Computed values

| formula | space group | system | functional | remark | result |
|---|---|---|---|---|---|
| NpIrSn (101̄0) | #189 | 19.0 Å film | PBEsol | - | magnetic moment 1.14 μB/atom |
| RuNi (112̄0) | #156 | 3.9 Å film | r2SCAN | - | surface energy 2.71 J/m2 |
| CoPtO₃ | #65 | - | r2SCAN | - | formation energy -0.88 eV/atom |
| ordered Ge₀.₆₂₅Si₀.₃₇₅ | #115 | Sb_Ge (site 3 of 3), 1 in 20 | LDA | doubtful: it includes the strain energy of another functional's geometry | substitution energy 0.90 eV |
| Cu6BiAsS8 | F-43m | - | SCAN | doubtful: it includes the strain energy of another functional's geometry | energy of mixing from Cu3AsS4 and Cu3BiS4 in the P-43m structure 15.05 meV/atom |
| RhPt₂Al₃ | #123 | - | optB88-vdW | doubtful: it includes the strain energy of another functional's geometry | formation energy -0.96 eV/atom |
| Co2Pd2Ni | I4mm | (110) surface, 7.4 Å film | r2SCAN | - | surface energy 1.90 J/m2 |
| Y₅Te | #123 | - | r2SCAN+D3(BJ) | - | formation energy -0.44 eV/atom |
| La2Pd6Al | P-3m1 | - | MS-B86bl | - | density of states within about 0.4 eV of the Fermi level 0.290 states/eV per atom |
| HfTa₂Si₂ | #127 | neutral Si_Hf, 40-atom cell | r2SCAN | - | mean outward shift of the defect site's first shell of neighbours -0.028 Å; largest shift of a host atom 0.029 Å |
| BaIrRhP₂ | #119 | - | MACE-MPA-0 (machine-learned potential) | without LO-TO splitting | highest zone-center phonon 328 cm-1 |
| NbVAl₆ | #123 | - | BEEF-vdW | - | density of states within about 0.4 eV of the Fermi level 0.230 states/eV per atom |
| Fe₄Co (010) | #69 | 7.9 Å film | r2SCAN+rVV10 | - | magnetic moment 2.58 μB/atom |
| V₂NbTa₂C₅ | #139 | - | optPBE-vdW | doubtful: it includes the strain energy of another functional's geometry | formation energy -0.57 eV/atom |
| Pt₅NiCu₆ (001) | #71 | 5.7 Å film | PBEsol | - | spin polarisation near the Fermi level -29.81 %; largest spin moment on one atom 0.606 μB |
| NaBa₃RuO₆ | #167 | Fe_Ru, 1 in 4 | PBEsol | not the ground state | net spin moment of the cell 12 μB |